CHNC(CH₃)NC* → CNC(CH₃)NC* + H* on Ru(101̄5) was studied in rev-vdW-DF2, where its TS C···H distance (bond cleavage) equals 1.55 angstrom, its modulus of the imaginary harmonic frequency of the transition structure on a rigid slab equals 611 cm-1, its net QTAIM charge on the adsorbate in the transition state equals -1.10 e and its ΔE_ZPE‡ for the forward reaction equals -0.15 eV.